DFT results

clean (110) surface of molybdenum, reaction MoO2Cl2 → MoOCl2* + O* at a full inhibitor layer of butanoic acid (bound by nPrCOOH → C4H7O* + O* + ½ H2; 3.9 per nm²), 10 Pa gas pressure, 1.54 nm² cell / transition-state theory on rev-vdW-DF2//r²SCAN+rVV10 (remark: not checked against measurements; a lower path may exist; from a constrained structure, not a true saddle; the inhibitors move aside, over an unknown barrier; the rate leaves out the wait in a deeper state, so may be far too fast; the top may be a constrained point on the way into the layer; with estimated vibrations) / log10 of the net rate per site in s⁻¹, ignoring competing reactions (250 °C): -0.3 / log10 of the net rate per site in s⁻¹, ignoring competing reactions (400 °C): -0.8 / log10 of the net rate per site in s⁻¹, ignoring competing reactions (550 °C): -3.1
CH3C(CH2)CH3 adsorbate on RuAl(100), Al-terminated / rev-vdW-DF2 (remark: this method missed its lab check on binding energies) / harmonic free energy of adsorption at 10 Pa (200 °C): 0.44 eV / harmonic free energy of adsorption at 10 Pa (300 °C): 0.71 eV / harmonic free energy of adsorption at 10 Pa (400 °C): 0.97 eV
underdense amorphous InGaZnO4 of density 5.24 g/cm³, O atom (bonded to 1 In, 1 Ga and 1 Zn; 2.85 Å from the defect) at interstitial H (charge -1; as H on metal; nearest metals In at 1.8 Å, In at 1.9 Å, Zn at 2.8 Å, Zn at 3.0 Å and Zn at 3.3 Å) / HSE06 on r²SCAN geometries (remark: such values missed their lab check; a learned potential made the glass; usually not the lowest form at this charge; includes a lasting rearrangement of the glass) / quadrupole coupling C_Q of ¹⁷O: 4.97 MHz
alpha-quartz silica in No. 154, substitutional nitrogen impurity at the oxygen site complexed with a substitutional tin impurity at the silicon site, charge 0, spin 1/2, about C1 symmetry, nucleus: Si with 3 O at 1.60 to 1.62 Å and 1 N at 1.71 Å, 1.71 Å from the atom with the most spin / DD-PBE0 on HSE06 geometries / net spin on the atom (in its Voronoi cell): 0.008 electrons